Calculated properties

Eu2Ni3Ir (P63/mmc) by r²SCAN -> magnetic moment 2.11 Bohr magnetons per atom
LiThNF2 (I41/amd) by r2SCAN+rVV10 -> magnetic moment 0.00 Bohr magnetons per atom
MgMn4Se5 (Cmcm) by r2SCAN+rVV10 -> magnetic moment 0.00 Bohr magnetons per atom
NiCo2O2F4 (P42/mnm) by r2SCAN+U -> magnetic moment 0.67 Bohr magnetons per atom
Y3Pt4Al4 (Immm) by PBE -> magnetic moment 0.00 Bohr magnetons per atom
FeAlSb2O8 (P2/m) by r2SCAN+U -> magnetic moment 0.00 Bohr magnetons per atom
Mn2FePd5As (I-4m2) by r²SCAN -> magnetic moment 0.00 Bohr magnetons per atom
Mg3In2Te6 (C2) by PBE -> magnetic moment 0.00 Bohr magnetons per atom